Simulation summary

| crystal | space group | case | method | remark | result |
|---|---|---|---|---|---|
| (0001) face of beta-Si3N4 carrying 6.0 NH2 sites and 6.0 NH sites per nm² | - | band of the antisymmetric N-H stretch of weakly hydrogen-bonded NH2 bonded to Si (3 modes per cell) at the reacting site before the step N-H* + SiPh(OMe)3 → N-SiPh(OMe)2* + MeOH, 1.5 nm² surface cell | r²SCAN+rVV10 | not checked against measurements | absolute IR intensity A per cell (E-field perpendicular to the surface) 11 km/mol |
| ordered Mg0.25Zn0.75Se | P-43m, cubic | point defect Be_Mg, alloy with an ordered atomic arrangement | DD-RSH-CAM | a charge may not be stable; a further charge may be stable | most positive stable charge 2 e; minimum stable charge state 0.00 e |
| Ce-substituted Hf0.5Zr0.5O2 (monoclinic, P21/c) with a Ce cation fraction of 6.25% | - | epitaxial constraint: polar phase (001), biaxial strain +3%, orientation of lowest energy for this phase, 1 SQS, Hf15Zr15Ce2O64 | r²SCAN+rVV10 | not checked against measurements | ΔE relative to the polar Pca2_1 film -88.7 meV per formula unit |
| sapphire (Al2O3) | - | (Ge_Al–Ge_Al) defect complex, charge +1, spin 1/2, about C3 symmetry, nucleus: Ge with 6 O at 1.87 to 1.94 Å, part of the defect, 2.84 Å from the atom with the most spin | r²SCAN on HSE06 geometries | this charge is never the stable one | germanium-73 quadrupole coupling constant (QCC) -6.52 MHz; atomic spin population (Voronoi partitioning) -0.002 electrons |